Calculated properties

Within r2SCAN+rVV10, a 5-atom Pt cluster on Pt(111) (unreacted with the surface) (remark: this method missed its lab check; the program warned about an electronic state) is found to have an energy of the heaped or upright form less the flat-lying form of 0.59 eV.
Within transition-state theory on optB88-vdW//r2SCAN+rVV10 (no better than guessing on published processes), the initial uptake of bis(acetylacetonato)dicarbonylruthenium with no inhibitor on natively oxidised molybdenum (modelled by amorphous MoO3 with 4.1 OH per square nanometre) against amorphous SiO2 with 4.1 OH per square nanometre (precursor pressure at the surface 10 Pa) (remark: r2SCAN+rVV10 missed its lab check on sticking probabilities; first steps on ideal surfaces, not a film's selectivity; one patch of a glass that a learned potential made; the limits are for a further step that takes 1 s or no time; the slab has a lower form; this approach missed its lab check on selectivity; uptake on SiO2 is rough; uptake on oxidised Mo is rough) is found to have a lower limit of log10 of the uptake rate on oxidised Mo over that on SiO2 (150 °C) of -1.8 and a upper limit of log10 of the uptake rate on oxidised Mo over that on SiO2 (150 °C) of 5.8.
CPbZr2 (space group #194) (crystal structure from r2SCAN) was studied in HSE06 + Boltzmann transport with a constant relaxation time (remark: the same calculation in r2SCAN missed its lab check on Hall coefficients for a constant mean free path; so anisotropic that a polycrystal's value can lie far from the mean), where its ordinary weak-field Hall coefficient at 295 K (negative if electron-like) (field along a) equals -5.63 ×10⁻¹⁰ m³/C, its ordinary weak-field Hall coefficient at 295 K (negative if electron-like) (field along c) equals -1.65 ×10⁻¹⁰ m³/C and its ordinary weak-field Hall coefficient at 295 K (negative if electron-like) (averaged over directions) equals -4.30 ×10⁻¹⁰ m³/C.
Hf0.5Zr0.5O2 in the polar orthorhombic Pca2_1 structure with La replacing 3.12% and Sc replacing 3.12% of the cations, charge-balanced by vacancies on 1.56% of the O sites (zero stress, one Hf15Zr15LaScO63 special quasirandom structure (SQS)) was studied in GGA-PBEsol, where its mean static permittivity (at fixed strain) equals 24.8, its static permittivity along the long axis a (at fixed strain) equals 21.9, its static permittivity along b (at fixed strain) equals 26.3 and its static permittivity along the polar axis c (at fixed strain) equals 26.1.
Within HSE06 on r2SCAN geometries, an H atom (neighbours Ga at 1.56 Å (which has 3 O); nearest O at 2.65 and 2.73 Å) at interstitial H (charge -1; as H on metal; nearest metals Ga at 1.6 Å, Zn at 2.4 Å, Ga at 3.3 Å, Zn at 3.4 Å and Zn at 3.5 Å) in low-density amorphous InGaZnO4 (4.75 g/cm³) (remark: such values missed their lab check, which had only other elements; a learned potential made the glass; usually not the lowest form at this charge) is found to have a quadrupole coupling C_Q of ²H of 0.069 MHz and a field-gradient asymmetry η of 0.10.
The etch step (*N)2SiF2 + HF(g) + H2O(g) → (*N)SiF3 + *NH + H2O(g) (HF breaking the Si-N back bond, with H2O as the proton's relay; once the site has reacted with 1 HF) on NH2/NH-terminated a-Si3N4 (4.3 NH2 nm⁻², 4.3 NH nm⁻²) (Si site, starting coordination 2 F (1.59, 1.61 Å) + 2 N (1.73, 1.75 Å), rupture of the 1.73 Å bond, lateral cell area 1.16 nm²) was studied in transition-state theory on HSE06-D3(BJ)//r2SCAN+rVV10 (remark: r2SCAN+rVV10 missed its lab check on barriers; its edge-sharing tetrahedra may be unusually reactive; one patch of a glass that a learned potential made; one site of one small amorphous model; the surface is metastable, as it has a lower form), where its log10 of the rate constant of crossing the barrier in s⁻¹ (from the adsorbed state, 25 °C) equals -12.4, its log10 of the rate constant of crossing the barrier in s⁻¹ (from the adsorbed state, 250 °C) equals -2.2 and its log10 of the rate constant of crossing the barrier in s⁻¹ (from the adsorbed state, 600 °C) equals 3.1.
adsorbed Si2 on the Ni-terminated (100) surface of δ-Ni2Si (axis convention b < a < c) was studied in rev-vdW-DF2, where its net Bader charge on the adsorbate equals 0.43 e, its work function change on adsorption (one adsorbate per 1.05 nm²) equals 0.07 eV and its highest harmonic wavenumber of the adsorbate equals 316 cm-1.
an intermediate of the gas-phase ligand exchange RuF5 + AlCl3 → RuClF4 + AlCl2F (quartet, with both the old and the new bonds, off the path) was studied in ωB97X-D3(BJ) (remark: spin-contaminated), where its Al-F distance (bond that the reaction forms) equals 1.78 Å and its Al-F Mayer bond order (bond that the reaction forms) equals 0.64.
The reaction [C2H3O2]* + Hf(OiPr)4 → OiPr* + [C2H3O2]Hf(OiPr)3 (Hf(OiPr)4 = tetraisopropoxohafnium) at a full inhibitor layer of acetic acid (bound by AcOH + OH* → C2H3O2* + H2O; 3.4 per nm²) on amorphous SiO2 with 4.1 OH/nm² (simulation cell cross-section 1.45 nm²) was studied in optB88-vdW//r2SCAN+rVV10 (remark: not checked against measurements; one patch of a glass that a learned potential made; the slab has a lower form), where its reaction energy (from the separated reactants to the adsorbed products) equals -1.97 eV and its reaction energy (from the separated reactants to the separated products) equals -0.27 eV.
layered hexagonal (held flat) Al0.67Sc0.33N with B on 8.33% of the cation sites (clamped to the wurtzite phase's (0001) plane at -1% biaxial strain, one quasi-random Al28Sc16B4N48 cell) was studied in r²SCAN (remark: not checked against measurements), where its energy relative to the wurtzite film equals 235.2 meV per formula unit.
Within r2SCAN with HSE06 band edges, interstitial As in ScAl7N8 (space group Cm) (an ordered alloy, with the pure elements as reservoirs) (remark: a lower state may be missing; not checked against measurements) is found to have a formation energy with Fermi level in mid gap of 7.20 eV and a most stable charge with Fermi level in mid gap of 0.00 e.
Sc-doped wurtzite GaN (50% of cations replaced), dopants in full columns along [0001] (Ga24Sc24N48 supercell, cell shape and volume relaxed to zero stress) was studied in LDA, where its lattice constant a equals 3.348 Å and its lattice constant c equals 5.058 Å.
the decomposition of surface-bound BH3 to surface-bound BH2 and H on Mo(110) with 2.9 coadsorbed (CH3)3CN per nm² (cell cross-section 1.75 nm^2) was studied in harmonic transition-state theory on RPBE//rev-vdW-DF2 (remark: the barrier may be too high, as the path starts above the reactants' lowest state), where its log10 of the forward rate constant in s⁻¹ (200 °C) equals 11.2, its log10 of the forward rate constant in s⁻¹ (300 °C) equals 11.6, its log10 of the forward rate constant in s⁻¹ (400 °C) equals 12.0 and its log10 of the backward rate constant in s⁻¹ (300 °C, per site at unit coverages) equals 7.9.
the reaction 1.321 TaSi2(s) + TaI5(g) → 0.4643 Ta5Si3(s) + 5/4 SiI4(g) was studied in optB88-vdW//rev-vdW-DF2 (remark: this method missed its lab check, putting depositions too far uphill), where its electronic reaction energy equals -0.08 eV, its reaction free energy with each gas at 1 bar (200 °C) equals -0.26 eV, its reaction free energy with each gas at 1 bar (300 °C) equals -0.29 eV and its reaction free energy with each gas at 1 bar (400 °C) equals -0.32 eV.
Within r²SCAN, D011 Al3Ni (r2SCAN-relaxed structure, c < a < b) is found to have a ballistic conductance per area (across the (001) plane) of 0.481 ×10¹⁵ S/m², a ballistic conductance per area (across the (100) plane) of 0.431 ×10¹⁵ S/m², a ballistic conductance per area (across the (010) plane) of 0.543 ×10¹⁵ S/m², a ballistic conductance per area (across the (110) plane) of 0.497 ×10¹⁵ S/m², a ballistic conductance per area (across the (101) plane) of 0.463 ×10¹⁵ S/m² and a ballistic conductance per area (across the (011) plane) of 0.495 ×10¹⁵ S/m².
Within HSE06-D3(BJ)//r2SCAN+rVV10, the reaction [C6H6N]* + Mo(CO)6 → [C6H6N]Mo(CO)5* + CO at a full inhibitor layer of aniline (bound by aniline + OH* → C6H6N* + H2O; 4.5 per nm²) on amorphous Al2O3 with 7.2 OH per nm² (1.11 nm² cell) (remark: not checked against measurements; from a constrained structure, not a true saddle; one patch of a glass that a learned potential made; the slab has a lower form) is found to have a transition-state energy (relative to the separated reactants) of 5.99 eV and an activation barrier (from the adsorbed state) of 6.38 eV.